Simulation summary

HSE06 + one-dimensional multiphonon theory predicts that Ni replacing Ti (Ni(Ti)) in anatase titania (N↑ − N↓ equivalent to 1 μB at q = -1 and 2 μB at q = -2) (remark: a lower electronic state was found; the host also self-traps holes; from an extrapolated curve; other routes probably dominate; such values missed their lab check badly, and real capture can be far faster) has a direct non-radiative multiphonon capture cross-section for holes at 300 K, defect initially in charge state -2 of 2.9e-17 cm², a direct non-radiative multiphonon capture cross-section for holes at 150 K, defect initially in charge state -2 of 5.3e-17 cm², a direct non-radiative multiphonon capture cross-section for holes at 450 K, defect initially in charge state -2 of 2.1e-17 cm², a direct multiphonon hole capture coefficient at 300 K for the defect in charge state -2 of 2.8e-10 cm³/s and a local Arrhenius activation energy of the cross-section for capturing a hole at charge -2, near 300 K of -0.02 eV.
DD-r²SCAN + one-dimensional multiphonon theory with HSE06 coupling predicts that Sr replacing Hf complexed with the Li interstitial (Sr(Hf)–Li(i)) in monoclinic hafnium dioxide (N↑ − N↓ equivalent to 1 μB at q = +2 and 0 μB at q = +1) (remark: the host also self-traps holes; from an extrapolated curve; such values missed their lab check badly, and real capture can be far faster) has a direct non-radiative multiphonon capture cross-section for holes at 300 K, defect initially in charge state +1 of 1.5e-17 cm².
HISS + one-dimensional multiphonon theory with HSE06 coupling predicts that Si on Ga's site next to a vacancy of Ga in wurtzite GaN (space group P63mc) (net spin 2 μB at charge 0 and 1 μB at charge -1) (remark: the spin is unsure; from an extrapolated curve; such values missed their lab check badly, and real capture can be far faster) has an electron-capture cross section of the 0 charge state at 300 K, direct multiphonon process of 5e-24 cm².
r²SCAN + one-dimensional multiphonon theory with HSE06 coupling predicts that Al replacing Si complexed with a Si vacancy (Al(Si)–V(Si)) in 4H-carborundum (space group P6_3mc) (h and k Si sites, moment 1 μB for q = 0 and 2 μB for q = -1, metastable structure for q = 0) (remark: the same atoms are lower as another defect; may be a broken-symmetry spin state; the spin is unsure; the pair isn't bound at some charges; other routes probably dominate; such values missed their lab check badly, and real capture can be far faster) has a direct non-radiative multiphonon capture cross-section for holes at 300 K, defect initially in charge state -1 of 4.3e-15 cm².
HISS + one-dimensional multiphonon theory with HSE06 coupling gives S replacing O complexed with an O vacancy (S(O)–V(O)) in wurtzite zinc(II) oxide (space group P6_3mc) (overall spin moment 0 μB when the defect charge is +2, 1 μB when it is +1, metastable arrangement when it is +1) (remark: one charge is never the lowest (negative U); from an extrapolated curve; near or past the s-wave limit, so it only shows fast capture; such values missed their lab check badly, and real capture can be far faster) an electron-capture cross section of the +2 charge state at 300 K, direct multiphonon process of 3.4e-12 cm².
r²SCAN + one-dimensional multiphonon theory with HSE06 coupling predicts that C replacing N complexed with an Al vacancy (C(N)–V(Al)) in wurtzite aluminium nitride (space group P6_3mc) (N↑ − N↓ equivalent to 0 μB at q = +2 and 1 μB at q = +1) (remark: it has rearranged away from the named sites; the same atoms are lower as another defect; one charge is never the lowest (negative U); an unsure charge correction; other routes probably dominate; such values missed their lab check badly, and real capture can be far faster) has an electron-capture cross section of the +2 charge state at 300 K, direct multiphonon process of 2.3e-20 cm².
HISS + one-dimensional multiphonon theory with HSE06 coupling predicts that Pt on Ti's site in tetragonal SrTiO3 (space group I4/mcm) (net spin 0 μB at charge 0 and 1 μB at charge -1) (remark: depends on the cell's size; may include a distortion of the host itself; such values missed their lab check badly, and real capture can be far faster) has an electron-capture cross section of the 0 charge state at 300 K, direct multiphonon process of 1.5e-19 cm².
HSE06 + one-dimensional multiphonon theory gives substitutional Ge complexed with the H interstitial (Ge(C)–H(i)) in diamond (carbon) (overall spin moment 1 μB when the defect charge is 0, 0 μB when it is -1, metastable arrangement when it is 0) (remark: the pair isn't bound at some charges; other routes probably dominate; such values missed their lab check badly, and real capture can be far faster) an electron-capture cross section of the 0 charge state at 300 K, direct multiphonon process of 3.7e-24 cm², an electron-capture cross section of the 0 charge state at 150 K, direct multiphonon process of 2.4e-24 cm², an electron-capture cross section of the 0 charge state at 450 K, direct multiphonon process of 1.2e-23 cm², an electron capture coefficient Cn at 300 K by direct multiphonon capture, initial charge state 0 of 6.2e-17 cm³/s and an Ea of the electron capture cross section around 300 K, defect initially in charge state 0 of 0.05 eV.
r²SCAN + one-dimensional multiphonon theory with HSE06 coupling predicts that the Ru interstitial (Ru(i)) in diamond cubic elemental silicon (space group Fd-3m) (N↑ − N↓ equivalent to 1 μB at q = +1 and 2 μB at q = 0) (remark: one charge would lose its carrier to a band; other routes probably dominate; such values missed their lab check badly, and real capture can be far faster) has a direct non-radiative multiphonon capture cross-section for holes at 300 K, defect initially in charge state 0 of 2.5e-19 cm².
HSE06 + one-dimensional multiphonon theory gives the H interstitial (H(i)) in cubic scandium(III) oxide (space group Ia-3) (N↑ − N↓ equivalent to 1 μB at q = 0 and 0 μB at q = -1) (remark: one charge is never the lowest (negative U); from an extrapolated curve; other routes probably dominate; depends on where the coupling is taken; such values missed their lab check badly, and real capture can be far faster) a direct non-radiative multiphonon capture cross-section for holes at 300 K, defect initially in charge state -1 of 1.5e-15 cm², a direct non-radiative multiphonon capture cross-section for holes at 150 K, defect initially in charge state -1 of 1.8e-15 cm², a direct non-radiative multiphonon capture cross-section for holes at 450 K, defect initially in charge state -1 of 1.6e-15 cm², a direct multiphonon hole capture coefficient at 300 K for the defect in charge state -1 of 6.6e-09 cm³/s and a local Arrhenius activation energy of the cross-section for capturing a hole at charge -1, near 300 K of 0.00 eV.
HSE06 + one-dimensional multiphonon theory predicts that Se replacing O (Se(O)) in monoclinic gallia (oxygen site having 4 gallium neighbours, mean distance 2.01 Å, excess of spin-up over spin-down worth 0 μB at charge +4 and 1 μB at charge +3, charge +3 relaxed to a metastable form) (remark: it has rearranged away from the named sites; one charge is never the lowest (negative U); an unsure charge correction; from an extrapolated curve; other routes probably dominate; such values missed their lab check badly, and real capture can be far faster) has an electron-capture cross section of the +4 charge state at 300 K, direct multiphonon process of 1.8e-16 cm², an electron-capture cross section of the +4 charge state at 150 K, direct multiphonon process of 4e-16 cm², an electron-capture cross section of the +4 charge state at 450 K, direct multiphonon process of 1e-16 cm², an electron capture coefficient Cn at 300 K by direct multiphonon capture, initial charge state +4 of 3.9e-09 cm³/s and an Ea of the electron capture cross section around 300 K, defect initially in charge state +4 of -0.03 eV.
HISS + one-dimensional multiphonon theory with HSE06 coupling predicts that the N interstitial (N(i)) in baddeleyite (zirconium oxide) (overall spin moment 1 μB when the defect charge is 0, 0 μB when it is -1, metastable arrangement when it is 0) (remark: one charge is never the lowest (negative U); depends on where the coupling is taken; such values missed their lab check badly, and real capture can be far faster) has an electron-capture cross section of the 0 charge state at 300 K, direct multiphonon process of 5.7e-21 cm².
HSE06 + one-dimensional multiphonon theory predicts that Ag on Zn's site in zinc-blende ZnSe (space group F-43m) (net spin 1 μB at charge 0 and 0 μB at charge -1) (remark: from an extrapolated curve; such values missed their lab check badly, and real capture can be far faster) has a direct non-radiative multiphonon capture cross-section for holes at 300 K, defect initially in charge state -1 of 1.7e-14 cm², a direct non-radiative multiphonon capture cross-section for holes at 150 K, defect initially in charge state -1 of 5.7e-15 cm², a direct non-radiative multiphonon capture cross-section for holes at 450 K, defect initially in charge state -1 of 2.9e-14 cm², a direct multiphonon hole capture coefficient at 300 K for the defect in charge state -1 of 2e-07 cm³/s and a local Arrhenius activation energy of the cross-section for capturing a hole at charge -1, near 300 K of 0.04 eV.
DD-r²SCAN + one-dimensional multiphonon theory with HSE06 coupling predicts that N replacing O complexed with antisite Zn on the Ga sublattice (N(O)–Zn(Ga)) in monoclinic InGaZnO4 (indium gallium zinc oxide) (space group P2/m) (cation-ordered cell, O site with 2 Ga + 2 Zn neighbours and average bond length 2.03 Å, M = 1 μB at charge -1, M = 0 μB at charge -2) (remark: the pair isn't bound at some charges; such values missed their lab check badly, and real capture can be far faster) has an electron-capture cross section of the -1 charge state at 300 K, direct multiphonon process of 6.4e-18 cm².
r²SCAN + one-dimensional multiphonon theory with HSE06 coupling gives interstitial As in zinc-blende GaAs (space group F-43m) (net spin 0 μB at charge +1 and 1 μB at charge 0, in a metastable form at charge +1) (remark: such values missed their lab check badly, and real capture can be far faster) a direct non-radiative multiphonon capture cross-section for holes at 300 K, defect initially in charge state 0 of 2.9e-17 cm².
HISS + one-dimensional multiphonon theory with HSE06 coupling predicts that Hf replacing Si complexed with Mg replacing Si (Hf(Si)–Mg(Si)) in β-trisilicon tetranitride (N↑ − N↓ equivalent to 1 μB at q = -1 and 0 μB at q = -2) (remark: from an extrapolated curve; other routes probably dominate; such values missed their lab check badly, and real capture can be far faster) has a direct non-radiative multiphonon capture cross-section for holes at 300 K, defect initially in charge state -2 of 3.7e-16 cm².
DD-r²SCAN + one-dimensional multiphonon theory with HSE06 coupling gives Sb replacing Hf (Sb(Hf)) in ordered Hf0.5Zr0.5O2 (space group Pc) (N↑ − N↓ equivalent to 1 μB at q = 0 and 0 μB at q = -1) (remark: one charge is never the lowest (negative U); such values missed their lab check badly, and real capture can be far faster) an electron-capture cross section of the 0 charge state at 300 K, direct multiphonon process of 3.4e-22 cm².
r²SCAN + one-dimensional multiphonon theory with HSE06 coupling gives Ir replacing In (Ir(In)) in bixbyite indium sesquioxide (space group Ia-3) (on In bonded to 6 O at 2.18 Å on average, magnetization 3 μB per cell at charge +3 and 2 μB per cell at charge +2) (remark: one charge would lose its carrier to a band; from an extrapolated curve; other routes probably dominate; such values missed their lab check badly, and real capture can be far faster) an electron-capture cross section of the +3 charge state at 300 K, direct multiphonon process of 2.4e-20 cm².
HSE06 + one-dimensional multiphonon theory predicts that Mo replacing Ge (Mo(Ge)) in rutile germanium oxide (N↑ − N↓ equivalent to 1 μB at q = +1 and 2 μB at q = 0) (remark: other routes probably dominate; depends on where the coupling is taken; such values missed their lab check badly, and real capture can be far faster) has a direct non-radiative multiphonon capture cross-section for holes at 300 K, defect initially in charge state 0 of 3.1e-23 cm², a direct non-radiative multiphonon capture cross-section for holes at 150 K, defect initially in charge state 0 of 2.7e-23 cm², a direct non-radiative multiphonon capture cross-section for holes at 450 K, defect initially in charge state 0 of 6.7e-23 cm², a direct multiphonon hole capture coefficient at 300 K for the defect in charge state 0 of 3.2e-16 cm³/s and a local Arrhenius activation energy of the cross-section for capturing a hole at charge 0, near 300 K of 0.03 eV.